DFT results

- ordered W₀.₅Mo₀.₅Se₂ (No. 187), -2% isotropic strain within the (0001) plane: rev-vdW-DF2 strain energy 12.11 meV per atom, half-trace of the in-plane stress tensor (compression negative) -4.741 GPa
- clinoenstatite-type magnesium metagermanate, ε_[001] = +1.5%, uniaxial: rigid-ion Morse (force field) strain energy -0.801 meV per atom, uniaxial normal stress (compression negative) -2.211 GPa